crystal	case	method	remark	result
the gas-phase abstraction Rh(acac)(cod) + OH → Rh(CH3C(O)CHC(CH2)O)(cod) + H2O	acac: acetylacetonate, cod: 1,5-cyclooctadiene	transition-state theory with Eckart tunneling on PBE0-D3(BJ)//ωB97X-D3(BJ)	not checked against measurements; part of the path wasn't followed, so the barrier may be higher; overstated, as the saddle lies below the reactants	log10 k at 100 °C (high-pressure limit, k in cm³ molecule⁻¹ s⁻¹) -12.7; log10 k at 200 °C (high-pressure limit, k in cm³ molecule⁻¹ s⁻¹) -12.9; log10 k at 300 °C (high-pressure limit, k in cm³ molecule⁻¹ s⁻¹) -13.1; log10 k at 400 °C (high-pressure limit, k in cm³ molecule⁻¹ s⁻¹) -13.1
the reaction Al(CH3CH(CH3)O)(N(CH3)2)* → Al(N(CH3)2)* + CH3CH(CH3)O* on Al-terminated γ-TiAl(110)	-	RPBE//rev-vdW-DF2	-	activation energy (Ea) relative to the adsorbed reactant state 0.86 eV
amorphous HfO2 with 6.7 OH per nm²	reaction O-[C3H9Si]* + Ru(EtCp)2 → O-Ru(EtCp)* + [C3H9Si]EtCp (Ru(EtCp)2 = bis(ethylcyclopentadienyl)ruthenium) at a full inhibitor layer of (dimethylamino)trimethylsilane (bound by SiMe3(NMe2) + H* → SiC3H9* + C2H7N; 2.5 per nm²), less one molecule per cell,, 1.19 nm² cell	rev-vdW-DF2//r2SCAN+rVV10	not checked against measurements; one patch of a glass that a learned potential made	reaction energy from the separated reactants to the adsorbed products 2.87 eV; energy of the separated products relative to the separated reactants 3.18 eV
an isolated pair of neutral Ti and Tc atoms	lowest electronic state found, relative to the separate atoms	scalar-relativistic LDA	not checked against measurements	interatomic potential at 0.25 Å 9762.9 eV; interatomic potential at 0.3 Å 6500.0 eV; interatomic potential at 0.35 Å 4352.9 eV; interatomic potential at 0.4 Å 3021.6 eV; interatomic potential at 0.45 Å 2170.1 eV; interatomic potential at 0.5 Å 1592.9 eV